Compound	Space group	Method	Formation energy from the elements [eV/atom]
C4Hf6Pt	C2/m, No. 12	r2SCAN	-0.7